{"compound": "La4O4SSe", "space_group": "P2/m", "system": "+1.2% biaxial strain in the (001) plane", "method": "GGA-PBEsol", "mean atomic volume [Å³/atom]": 19.9}